Simulation summary

## SrBe13 (Fm-3c)
DFT-r2SCAN results
highest phonon energy: 86 meV